Simulation summary

| Compound | Space group | System | Method | Result |
|---|---|---|---|---|
| trigonal MnAg₂SiO₄ | P3̄m1 | (0001)-plane biaxial strain: +4.5%, cell clamped out of plane | PBE+D3(BJ) | ⟨dNN⟩ 2.081 angstrom; minimum first-shell coordination distance d_min of Si 1.876 angstrom; longest Si bond length in the first coordination shell 1.876 angstrom |
| trigonal Hg₆S₃SeTe₂ | P3m1 | fixed Cd₆S₃SeTe₂ cell | PBEsol | ⟨dNN⟩ 2.592 angstrom; average nearest-neighbor distance at the 4-coordinate Hg site 2.645 angstrom |